Simulation summary

exit-channel complex of the protolysis Ir(CH₂CHCH₂)(CO)₃(g) + N₂H₄(g) → Ir(NH₂NH)(CO)₃(g) + CH₃CHCH₂(g), singlet spin state by r2SCAN-D4//ωB97X-D3(BJ) (remark: not checked against measurements) => enthalpy at 298 K relative to the separated reactants -10.9 kJ/mol
intermediate in the addition reaction MoOF₄ + BH₃ → MoH(BH₂O)F₄ in the gas phase, on the singlet surface, new bonds made with the old ones still present by ωB97M-V//ωB97X-D3(BJ) (remark: not checked against measurements) => enthalpy at 298 K relative to the separated reactants -13.8 kJ/mol
pre-reaction complex of the gas-phase ligand exchange Al(CH₃)₂Cl + AlI₃ → Al(CH₃)₂I + AlClI₂, singlet spin state by r2SCAN-D4//ωB97X-D3(BJ) (remark: not checked against measurements) => enthalpy at 298 K relative to the separated reactants -86.4 kJ/mol
gas-phase adduct of Mo(CO)₅ with HI preceding oxidative addition to form MoHI(CO)₅, singlet spin state by ωB97M-V//ωB97X-D3(BJ) (remark: not checked against measurements) => enthalpy at 298 K relative to the separated reactants -69.9 kJ/mol
exit-channel complex of the gas-phase MoCl₅ + BH₃ → MoHCl₄ + BH₂Cl ligand exchange, doublet spin state by r2SCAN-D4//ωB97X-D3(BJ) (ωB97X-V for some structures) (remark: not checked against measurements) => enthalpy at 298 K relative to the separated reactants -82.7 kJ/mol
the product complex of the gas-phase silylation TiCpCl3 + SiH4 → Ti(SiH3)Cl3 + CpH, singlet by PBE0-D3(BJ)//ωB97X-D3(BJ) (remark: not checked against measurements) => enthalpy at 298 K relative to the separated reactants 150.4 kJ/mol
an intermediate of the gas-phase ligand exchange Al(CH3CH(CH3)O)(CH3)2 + Zn(C2H5)2 → Al(C2H5)(CH3)2 + Zn(CH3CH(CH3)O)(C2H5), singlet, with both the old and the new bonds by PBE0-D3(BJ)//ωB97X-D3(BJ) (remark: not checked against measurements) => enthalpy at 298 K relative to the separated reactants -88.4 kJ/mol
the reactant complex of the gas-phase ligand exchange Ni(tmeda)Cl2 + AlH3 → NiH(tmeda)Cl + AlH2Cl, triplet; tmeda: tetramethylethylenediamine by ωB97M-V//ωB97X-D3(BJ) (remark: not checked against measurements) => enthalpy at 298 K relative to the separated reactants -93.1 kJ/mol
pre-reaction complex of the gas-phase ligand exchange BCl₃ + SiH₃N(CH₃)₂ → BCl₂N(CH₃)₂ + SiH₃Cl, singlet spin state by ωB97M-V//ωB97X-D3(BJ) (remark: not checked against measurements) => enthalpy at 298 K relative to the separated reactants -106.3 kJ/mol
reactant complex of the gas-phase abstraction Rh(acac)3 + OH → Rh(CH3C(O)CHC(CH2)O)(acac)2 + H2O, doublet; acac: acetylacetonate by PW6B95-D3(BJ)//ωB97X-D3(BJ) (remark: not checked against measurements) => enthalpy at 298 K relative to the separated reactants -45.0 kJ/mol
the product complex of the gas-phase ligand exchange Al(CH3CH(CH3)O)(CH3)2 + SiH2Cl2 → Al(CH3CH(CH3)O)(CH3)Cl + SiH2ClCH3, singlet by r2SCAN-D4//ωB97X-D3(BJ) (remark: not checked against measurements) => enthalpy at 298 K relative to the separated reactants -122.3 kJ/mol
product complex of the gas-phase reaction Hf(N(CH3)2)3Cp + C6H5OH → Hf(OC6H5)(N(CH3)2)2Cp + HN(CH3)2, singlet; second reactant: a molecular model of a phenolic hydroxyl; surface modeled: an oxidised carbon mask, or a resist by PBE0-D3(BJ)//ωB97X-D3(BJ) (remark: not checked against measurements) => enthalpy at 298 K relative to the separated reactants -123.2 kJ/mol